Computed values

formula	system	theory	remark	E − E(AbA BcB) [meV per unit cell]	interlayer distance between facing atomic planes [Å]	change in electrostatic potential from the bottom vacuum to the top vacuum [mV]
bilayer of WSSe (Se-W-S from the bottom) on WSSe (S-W-Se from the bottom) with its upper layer shifted 1/6 of the cell's long diagonal from AbA AbA stacking	at -2% biaxial strain, sites lettered from the bottom, anions in capitals, AbA BcB is at 1/3	r2SCAN+rVV10	not checked against measurements	35.40	3.652	-4.8
bilayer of MoSSe (Se-Mo-S from the bottom) on MoSSe (S-Mo-Se from the bottom) with its upper layer shifted 5/12 of the cell's long diagonal from AbA AbA stacking	at +4% biaxial strain, sites lettered from the bottom, anions in capitals, AbA BcB is at 1/3	r2SCAN+rVV10	not checked against measurements	9.17	3.302	-31.4